Calculated properties

formula & space group & system & functional & remark & result \\
\hline
InP (indium(III) phosphide) & F$\bar{4}$3m, No. 216 & under a constant hydrostatic tension of 2 GPa, in tension along [111], other stresses relaxed, stress and strain counted from the hydrostatic state & DFT (r2SCAN) & - & transverse strain ε_[1$\bar{1}$0] under an applied tensile strain of 15% -1.5 %; transverse strain ε_[1$\bar{1}$0] under an applied tensile strain of 16.2% -1.4 %; transverse strain ε_[1$\bar{1}$0] under an applied tensile strain of 17.5% -1.3 % \\
hydroxylated α-cristobalite SiO$_2$(101) (4.9 OH/nm², single silanols) & - & etch step (*NH)(*O)2SiF + HF(g) + NH3(g) → (*NH)(*O)SiF2 + *OH + NH3(g) (HF breaking the Si-O back bond, with NH3 as the proton's relay; NH in place of one of the site's O neighbours), 1.63 nm² cell & HSE06-D3(BJ)//r2SCAN+rVV10 with a ωB97M-V cluster correction & not checked against measurements; a lower adsorbed state, with the proton already passed, may exist & coadsorption energy E$_{coads}$ of both reactant molecules (negative = bound) -1.31 eV \\
Ta adatom on the mixed Si/Ta-terminated Ta$_2$Si(101) surface (CuAl$_2$ structure) & - & ideal cut, lowest-energy termination & RPBE + transition-state theory with r2SCAN vibrations & the same calculation in r2SCAN missed its lab check on pure metals' adatoms; its lowest form is Ta on Si's site plus Si adatom; this ideal face wouldn't be stable in equilibrium & log10 of the defect diffusivity along [$\bar{1}$$\bar{1}$1] in cm²/s at 300 °C -13.9; log₁₀ δD (surface mass transport, cm³/s, 100 °C, along [$\bar{1}$$\bar{1}$1], stoichiometric) -34.4; log₁₀ δD (surface mass transport, cm³/s, 300 °C, along [$\bar{1}$$\bar{1}$1], stoichiometric) -26.1; log₁₀ δD (surface mass transport, cm³/s, 400 °C, along [$\bar{1}$$\bar{1}$1], stoichiometric) -23.8 \\
(Al_Zr, V_O) defect pair at the 180° domain wall parallel to (010) in the polar orthorhombic Pca2₁ phase of ZrO$_2$ & - & with the tetragonal pattern kept and the polar layers in register, charge +1, defect at (0, 0, 0) and (-0.25, -0.25, 0.25) of the non-polar parent's cell, 3-fold O site, one defect per 54 Å² of wall & PBEsol on r2SCAN+rVV10 geometries & not checked against measurements; the wall slides freely from some places; uncorrected for its images' field, which can attract the wall & binding energy of the defect to the domain wall, positive for attraction 0.960 eV \\
gaseous NiCpH & - & name: (cyclopentadienyl)hydridonickel & ωB97X-D3(BJ) & - & center-to-ligand d$_{min}$(Ni–C) 2.159 Å; largest Ni–C separation between centre and ligand 2.192 Å; distance from the nickel centre to a ligand hydrogen atom 1.542 Å; Cp(centroid)–Ni–H angle 146 degrees \\
CCHCH(O)CHCC on Ru(10$\bar{1}$1) & - & - & rev-vdW-DF2 & - & nearest-neighbour C_ads–Ru_surf distance 1.99 Å; nearest-neighbour O_ads–Ru_surf distance 2.00 Å; maximum C-C bond length within the adsorbate 1.53 Å; d(C–O) in the adsorbate 1.46 Å \\
the fcc Rh(111) / 6 atomic planes of Ta-terminated anti-CdI2-type Ta2N(0001) / fcc Rh(111) junction & - & listed from the bottom up, matched at 4:3:4 surface cells, strained by up to 0.6%, each crystal's close-packed rows turned from the last one's by 30° then 30°, the two leads aligned & LAK + Landauer transport & the same calculation in r2SCAN missed its lab check on sharp joins of pure metals; an idealized interface & areal resistance 1.33 fΩ m²; mean electron reflection probability 74.8 %; areal Landauer conductance 0.5615 ×10¹⁵ S/m² \\
gas-phase ion-pair formation e⁻ + AlH3(SMe2) → AlH2(SMe2)⁺ + H⁻ + e⁻ & - & - & r2SCAN-D4//ωB97X-D3(BJ) & not checked against measurements & minimum energy thermochemically required for the reaction at 0 K 8.45 eV \\
Si$_{27}$C$_{18}$O$_{45}$H$_{54}$ supercell representing low-k OSG (SiCOH) with 2 terminal methyls per 3 Si & - & one He atom, at one cell's bottleneck, in a ring of 13 Si and 13 O atoms, centred 1.48 Å from the nearest atom of the undisturbed glass, closest contact He to H 2.21 Å & PBE0-D3(BJ) on r2SCAN+rVV10 geometries & not checked against measurements; the glass is a bond-switching model & percolation barrier for permeation through the glass, measured from the free gas 0.16 eV; energy barrier for diffusion along the easiest path through the glass (highest point minus lowest-energy site) 0.21 eV \\
unsupported (112) nanosheet comprising 8 cationic layers of t-ZrO$_2$ (P42/nmc) & - & indexed on a 3.6 × 3.6 × 5.2 Å cell, at -1.5% biaxial strain, bare & HSE06 on r2SCAN+rVV10 geometries & not checked against measurements; the k-mesh can miss a band edge & energy from the valence band maximum to the vacuum level (average of both surfaces) 6.77 eV; average electron affinity (EA) of the top and bottom surfaces 2.00 eV; calculated band gap (counting any surface states) 4.78 eV \\
monoclinic (P21/c) HfO2 & - & clamped to the polar phase's (101) plane at +3% biaxial strain, in its own lowest orientation & r2SCAN+rVV10 & - & average effective coordination number of Hf 6.7; average bond length of Hf 2.114 Å; average effective coordination number of O 3.4; average bond length of O 2.111 Å \\
TiAl in the amorphous state & - & melt-quenched & DFT (PBEsol) & a learned potential made the glass & Al–Al distance of closest approach 2.41 Å; closest Al···Ti contact 2.51 Å; Ti–Ti distance of closest approach 2.47 Å \\
the gas-phase reaction SiH2Br2 → SiBr2 + H2 & - & - & r2SCAN-D4//PBE0-D3(BJ) & - & heat of reaction at 298 K (ΔH, negative if exothermic) 147.4 kJ/mol \\
amorphous InGaZnO4 (cooled at 3 K/ps) & - & O atom (neighbours Ga at 1.90 Å (which has 3 O), Zn at 1.97 Å (4 O), In at 2.19 Å (5 O), In at 2.32 Å (5 O); 2.32 Å from the defect) at an O vacancy (charge +1; the missing O was bonded to 1 In, 1 Ga and 2 Zn; nearest metals Ga at 1.6 Å, In at 2.1 Å, Zn at 2.5 Å, Zn at 2.5 Å and Zn at 3.7 Å) & HSE06 on r2SCAN geometries & a learned potential made the glass; this form is never the stable one in HSE06 & s-orbital spin population in the atom's PAW sphere 0.008 electrons; atomic p spin population (PAW sphere) 0.050 electrons \\
4H-silicon carbide & - & $\mathrm{Zn_{Si}}$, 4H polytype, hexagonal (h) Si site, charge -2, no free-carrier scattering, 1e20 defects/cm³ & r2SCAN + T-matrix and Boltzmann transport & this method missed its lab check on dopants that give free carriers; the defect's scattering is probably a little low & average inverse relaxation time for phonon-defect scattering at 2 THz 0.23 ns⁻¹; average inverse relaxation time for phonon-defect scattering at 3 THz 1.9 ns⁻¹; average inverse relaxation time for phonon-defect scattering at 4 THz 16 ns⁻¹; average inverse relaxation time for phonon-defect scattering at 6 THz 270 ns⁻¹; average inverse relaxation time for phonon-defect scattering at 8 THz 71 ns⁻¹; average inverse relaxation time for phonon-defect scattering at 12 THz 89 ns⁻¹ \\
non-crystalline In–Ga–Zn oxide with [In]:[Ga]:[Zn] = 1:1:4 & - & O atom (neighbours Zn at 1.95 Å (which has 4 O), In at 2.11 Å (5 O), In at 2.18 Å (5 O), Zn at 2.21 Å (5 O); 2.82 Å from the defect) at an O vacancy (charge +2; the missing O was bonded to 1 In and 3 Zn; nearest metals Zn at 2.4 Å, Zn at 2.4 Å, Zn at 2.4 Å, In at 2.6 Å and Zn at 3.1 Å) & DFT (r2SCAN) & not checked against measurements; a learned potential made the glass; includes a lasting rearrangement of the glass; without the cell's charged background, about 0.2 eV higher per unit of positive charge; with the core hole its sign may differ & initial-state ΔBE(O 1s) vs. the O mean in the defect-free film 0.61 eV; initial-state ΔBE(O 1s) vs. the same atom without the defect 0.52 eV \\